Within r²SCAN+SOC, Ni$_{2}$Si$_{6}$Ti (space group P$\bar{3}$m1) is found to have a DOS within ~0.4 eV of E$_{F}$ of 0.341 states/eV per atom.